DFT results

PtRu₃ [Pm3̄m]
functional: HSE06
remark: without LO-TO splitting
ω_max(Γ): 193 1/cm

Zr₄GaZnC₂ [P6̄m2]
functional: HSE06
remark: without LO-TO splitting
ω_max(Γ): 577 1/cm

Ta4SnC2P [P-6m2]
functional: HSE06
remark: without LO-TO splitting
ω_max(Γ): 669 1/cm

In4P2NSb [P3m1]
functional: PBEsol
remark: without LO-TO splitting
ω_max(Γ): 506 1/cm